DFT results

| crystal | symmetry | case | theory | remark | result |
|---|---|---|---|---|---|
| CH3OH* → CH3O* + H* on acac-precovered Ir(111) (3.1 acac/nm²) | - | 1.61 nm² cell, acac: acetylacetonate | RPBE//rev-vdW-DF2 | the layer has a lower arrangement that the search missed; the layer rearranges into a higher form than its reference, and a lower one may exist; the search may have missed a lower arrangement of the layer | Ea from the adsorbed reactant 1.41 eV; transition-state energy relative to the gas-phase reactant 1.48 eV |
| hydroxyl-terminated bixbyite In2O3(111) with 3.4 bridging OH groups per square nanometer | - | surface In atom (bonded to 5 O, and to Cl of the adsorbate; 1.7 Å below the adsorbate-free surface's top heavy atom; one of 2 alike) beside reacted SiMe3Cl (split into C3H9Si (on O) and Cl (on In)), adsorbed at an areal density of 0.56/nm² | PBEsol ΔSCF on r2SCAN+rVV10 geometries | its lab check passed, but had no case like this; its calibration, in a metal, may not carry over; other products may be lower | In 3d5/2 BE (vs. E_vac of the adsorbate-free surface, one-point calibration to experiment) 448.57 eV |
| theta-Al2O3 | C2/m | N on O's site next to interstitial H, charge +1, spin 1/2, on the O site with 3 Al at a mean 1.79 Å, about C1 symmetry, nucleus: Al with 5 O at 1.87 to 2.03 Å and 1 N at 1.91 Å, 1.91 Å from the atom with the most spin | r2SCAN on HSE06 geometries | this charge is never the stable one; the isotropic part lacks core polarization | isotropic component of the aluminum-27 hyperfine interaction -30.0 MHz; b(²⁷Al) = (A∥ − A_iso)/2 0.64 MHz |
| diamond cubic Si | - | substitutional Pd atom (PdSi), each chemical potential set to the energy per atom of the pure element | HSE06 | a hybrid suits this metal reservoir poorly; not checked against measurements | formation energy in the +1 charge state with the Fermi level at the valence band maximum 0.83 eV |